Simulation summary

Experimentally, CoCrO4 (phase not stated) has a density of 4 g/cm³ (298 K). CoCrO4 (space group I-4) was studied in r2SCAN+U, where its density ρ equals 2.42 g/cm^3 and its ΔE vs. competing phases equals 82 meV atom⁻¹.